DFT results

We ran r2SCAN+rVV10 on the reaction C3H7O* → C3H6 + O* + H* at a full inhibitor layer of isopropanol (bound by iPrOH + OH* → C3H7O* + H2O; 5.0 per nm²) on amorphous HfO2 with 6.7 OH per nm² (1.19 nm² cell) (remark: one patch of a glass that a learned potential made) and found that its length of the new H-O bond in the product is 0.96 Å.

When the decomposition of the NH adsorbate to H and N adatoms on mixed Al/Sc-terminated Al₃Sc(111) is calculated with optB88-vdW//rev-vdW-DF2 (remark: not checked against measurements), the reaction energy (each species adsorbed separately) is 0.32 eV.

When Nb5Si3B (P63/mcm) (r2SCAN structure) is calculated with PBEsol + Boltzmann transport with a constant relaxation time (remark: the same calculation in r2SCAN missed its lab check on Hall coefficients for a constant mean free path; the mean Hall coefficient's sign depends on the scattering that is assumed), the ordinary weak-field Hall coefficient at 295 K (negative if electron-like) (field along a) is -5.71 ×10⁻¹⁰ m³/C, the ordinary weak-field Hall coefficient at 295 K (negative if electron-like) (field along c) is 1.07 ×10⁻¹⁰ m³/C and the ordinary weak-field Hall coefficient at 295 K (negative if electron-like) (averaged over directions) is -3.45 ×10⁻¹⁰ m³/C.

We ran r2SCAN+rVV10 on the Cu(111) surface carrying 1.5 adsorbed sulfur atoms per nm², with no termination before adsorption (0.66 nm² surface cell) (remark: this method missed its lab check on level shifts) and found that its work function is 5.23 eV and its change in work function from the unmodified surface is 0.29 eV.

We ran r2SCAN on Ca3Rh8B6 (Fmmm) (r2SCAN structure, axes a < b < c) and found that its ballistic conductance per area (across the (001) plane) is 0.345 ×10¹⁵ S/m², its ballistic conductance per area (across the (100) plane) is 0.361 ×10¹⁵ S/m², its ballistic conductance per area (across the (010) plane) is 0.301 ×10¹⁵ S/m², its ballistic conductance per area (across the (110) plane) is 0.348 ×10¹⁵ S/m², its ballistic conductance per area (across the (101) plane) is 0.369 ×10¹⁵ S/m² and its ballistic conductance per area (across the (011) plane) is 0.338 ×10¹⁵ S/m².

We ran r2SCAN+rVV10 on tBuCOOH adsorbed on Co(0001), with a full layer of H in fcc hollows (non-dissociative adsorption, θ = 1.19 nm⁻²) and found that its shortest nonbonded distance from adsorbate O to surface Co is 3.26 Å.

When the reaction Hf(NMe2)4 → C8H23HfN4* + H* (by C-H scission; Hf(NMe2)4 = tetrakis(dimethylamido)hafnium) at a full inhibitor layer of diethyl sulfide (bound by Et2S → C2H5S* + C2H5*; 2.7 per nm²), less one molecule per cell, on clean W(110) surface (A = 1.48 nm², P = 10 Pa) is calculated with transition-state theory on rev-vdW-DF2//r2SCAN+rVV10 (remark: not checked against measurements; an unconfirmed saddle; assumes that the H is carried off; the inhibitors move aside, over an unknown barrier; with estimated vibrations), the log10 of the net rate per site in s⁻¹, ignoring competing reactions (150 °C) is -2.5, the log10 of the net rate per site in s⁻¹, ignoring competing reactions (250 °C) is -3.3 and the log10 of the net rate per site in s⁻¹, ignoring competing reactions (350 °C) is -3.8.

We ran optB88-vdW//rev-vdW-DF2 on the dissociation of adsorbed AlH(CH₃)₂ into adsorbed Al(CH₃)₂ and H on the Al/Ir-terminated IrAl(110) surface (remark: the same calculation in rev-vdW-DF2 missed its lab check; it probably has a faster way to split) and found that its energy of the transition state relative to the gas-phase reactant is -2.45 eV.

We ran PBE0-D3(BJ)//ωB97X-D3(BJ) on the reactant complex of the gas-phase reaction Al(CH3CH(CH3)O)(CH3)2 + SiH(NH2)3 → AlH(CH3CH(CH3)O)(CH3) + Si(CH3)(NH2)3 (singlet; second reactant: a molecular model of a hydride on nitride; surface modeled: silicon nitride) (remark: not checked against measurements) and found that its enthalpy at 298 K relative to the separated reactants is -111.3 kJ/mol.

We ran transition-state theory on r2SCAN+rVV10 on the reaction O-[C4H12NSi]* + Hf(OiPr)4 → O-Hf(OiPr)3* + [C4H12NSi]OiPr (Hf(OiPr)4 = tetraisopropoxohafnium) at a full inhibitor layer of bis(dimethylamino)dimethylsilane (bound by SiMe2(NMe2)2 + H* → SiC4H12N* + C2H7N; 2.1 per nm²) on amorphous SiO₂ with 4.1 OH/nm² (A = 1.45 nm², P = 10 Pa) (remark: not checked against measurements; an unconfirmed saddle; one patch of a glass that a learned potential made; the slab has a lower form; with estimated vibrations) and found that its log10 of the net rate per site in s⁻¹, ignoring competing reactions (150 °C) is -12.8, its log10 of the net rate per site in s⁻¹, ignoring competing reactions (250 °C) is -11.3 and its log10 of the net rate per site in s⁻¹, ignoring competing reactions (350 °C) is -10.3.

When one Al atom on suspended graphene with a H-saturated double vacancy, each of its 4 edge atoms bearing one H (at the saddle point for penetration through the sheet) is calculated with r2SCAN+rVV10, the distance from the sheet's mid-plane is 0.75 Å, the Bader charge of Al is 1.85 e, the Hirshfeld moment of Al is 0.54 μB, the net spin moment is 1 μB, the shortest Al-C distance is 1.98 Å and the deformation energy of the sheet is 3.10 eV.

When P on Si's site next to interstitial C in 4H-SiC (P63mc) (4H polytype, charge +1, Cs symmetry, local vibrational mode: the highest of 4, mainly a stretch of C-C) is calculated with r2SCAN (remark: the ground state's spin is unsure), the harmonic wavenumber is 1481 cm-1, the harmonic wavenumber (¹³C in place of ¹²C at the defect's C) is 1454 cm-1 and the harmonic wavenumber (¹³C in place of ¹²C at a C 1.36 Å from the defect's C) is 1450 cm-1.